HSE06 gives monoclinic Co2V2O7 (cobalt pyrovanadate) (space group C2/c) (remark: doubtful: it includes the strain energy of another functional's geometry) a ΔH_f of -2.2 eV per atom.
r²SCAN gives hexagonal NbRuCo (space group P6_3/mmc) a ΔH_f of -0.2 eV per atom.
MACE-MPA-0 (machine-learned potential) gives LuSb2O4Cl (space group P4/mmm) a ΔH_f of -2.2 eV per atom.
HSE06 gives tetragonal AgAu2InSn2 (space group P-4m2) (remark: doubtful: it includes the strain energy of another functional's geometry) a ΔH_f of -0.1 eV per atom.
r²SCAN predicts that tetragonal RhPt5Ru4 (space group P4/mmm) has a ΔH_f of 0.1 eV per atom.
LDA predicts that quaternary Heusler MnRhCoSn (space group F-43m) (remark: doubtful: it includes the strain energy of another functional's geometry) has a ΔH_f of -0.1 eV per atom.
TM predicts that trigonal Zn7HgSe7Te (space group P3m1) (remark: doubtful: it includes the strain energy of another functional's geometry) has a ΔH_f of -0.5 eV per atom.
LDA gives orthorhombic ScCuGa2 (space group Cmcm) (remark: doubtful: it includes the strain energy of another functional's geometry) a ΔH_f of -0.5 eV per atom.
RPA@r2SCAN gives rhombohedral Ti3CrC4 (space group R-3m) (remark: doubtful: it includes the strain energy of another functional's geometry) a ΔH_f of -0.7 eV per atom.
RPA@r2SCAN gives CoCl3 (space group R-3) a ΔH_f of -0.7 eV per atom.
r2SCAN+rVV10 predicts that tetragonal Pb2Li2STeF2 (space group P4mm) has a ΔH_f of -1.6 eV per atom.
PET-OMAD-S (machine-learned potential) gives orthorhombic ZnBe2S2Se (space group C222) a ΔH_f of -0.7 eV per atom.